Simulation summary

## clean Cu(111) vs. a-Si₃N₄ bearing 4.3 NH₂/nm² and 4.3 NH/nm², initial uptake of tetrakis(tert-butoxo)hafnium after the inhibitor acetylacetone (enol) (100 Pa; a full layer wherever it stays), precursor partial pressure 10 Pa
transition-state theory on rev-vdW-DF2//r²SCAN+rVV10 (no better than guessing on published processes) results
remark: this method missed its lab check on sticking probabilities; first steps on ideal surfaces, not a film's selectivity; one patch of a glass that a learned potential made; the limits are for a further step that takes 1 s or no time; the slab has a lower form; this approach missed its lab check on selectivity; uptake on Cu(111) may be too high
lower limit of log10 of the uptake rate on Cu(111) over that on Si3N4 (250 °C): -3.2
lower limit of log10 of the uptake rate on Cu(111) over that on Si3N4 (350 °C): -4.1
upper limit of log10 of the uptake rate on Cu(111) over that on Si3N4 (250 °C): -0.3
upper limit of log10 of the uptake rate on Cu(111) over that on Si3N4 (350 °C): 0.2